Simulation summary

| formula | space group | system | theory | remark | result |
|---|---|---|---|---|---|
| monoclinic ZrO2 | No. 14 | interstitial hydrogen atom (H(i)), defects of charge +1 at 1×10²⁰ cm⁻³, no scattering by free electrons or holes, mean over crystal directions | HSE06 (partly with r²SCAN force constants) + T-matrix and Boltzmann transport | the same calculation in r2SCAN missed its lab check on dopants that give free carriers; the defect's scattering is probably a little low; the host's anharmonic force constants fit less well than usual | lattice thermal conductivity at 300 K (free paths limited by boundaries to 20 nm) 4.96 W/(m K); lattice thermal conductivity at 300 K (free paths limited by boundaries to 100 nm) 7.39 W/(m K); lattice thermal conductivity at 300 K (free paths limited by boundaries to 1000 nm) 9.86 W/(m K) |
| 4H-SiC | P63mc | P on C's site, 4H polytype, quasi-cubic (k) C site, charge +1, no free-carrier scattering, 1e20 defects/cm³, averaged over directions | PBEsol (partly with r²SCAN force constants) + T-matrix and Boltzmann transport | the same calculation in r2SCAN missed its lab check on dopants that give free carriers; the defect's scattering is probably a little low | lattice thermal conductivity at 300 K (with only the defect's force-constant change) 331 W/(m K) |
| α-Al2O3 | No. 167 | substitutional carbon impurity at the oxygen site (CO), q = +4, C relaxed off-site to a vacancy–interstitial-like geometry, no electron–phonon scattering, defect density 1e20 cm⁻³, isotropic average | r²SCAN + T-matrix and Boltzmann transport | this method missed its lab check on dopants that give free carriers; the defect's scattering is probably a little low | lattice thermal conductivity at 300 K (with only the defect's force-constant change) 25.5 W/(m K) |
| diamond (C) | - | interstitial lithium atom (Li(i)), charge state -1, free-carrier scattering neglected, defect concentration 1 × 10²⁰ cm⁻³ | PBEsol (partly with r²SCAN force constants) + T-matrix and Boltzmann transport | the same calculation in r2SCAN missed its lab check on dopants that give free carriers; from a small supercell, whose images affect the defect strongly | lattice thermal conductivity at 300 K (with only the defect's force-constant change, as if it had no mass) 910 W/(m K) |